DFT results

crystal, space group, case, theory, remark, result
cubic strontium stannate, Pm-3m, -, DFT-PBEsol, -, heat of formation -2.29 eV per atom
MgMn6Sn6, P6/mmm, moments aligned ferromagnetically, revPBE, doubtful: it includes the strain energy of another functional's geometry, heat of formation 0.01 eV per atom
TiPt6Si6, P6/mmm, at 10 GPa, DFT-PBE, doubtful, density of states within about 0.4 eV of the Fermi energy 0.522 states/eV per atom
Na3Cu5O4, Cm, ε_biax = -1.6% in the (001) plane, DFT-PBEsol, -, atomic volume 13.5 Å3/atom
ZrGeSi4N8, Pm, uniaxial strain ε = +1% along [001], GFN1-xTB (tight binding), -, energy relative to the unstrained structure 0.464 meV atom⁻¹; axial stress under uniaxial loading (tensile positive) 1.263 GPa
ordered In0.25Ga0.5Al0.25Sb, R3m, -, DFT-r2SCAN, -, atomic volume 30.6 Å3/atom
AlGa5P6, Cm, -, PET-OMAD-S (machine-learned potential), -, atomic volume 20.2 Å3/atom
Y2CrFeO6, P21/c, -, PBE+U, -, unit-cell edge length a 5.315 Å; cell length b 5.616 Å; c 9.335 Å; conventional unit cell angle β 124.7 deg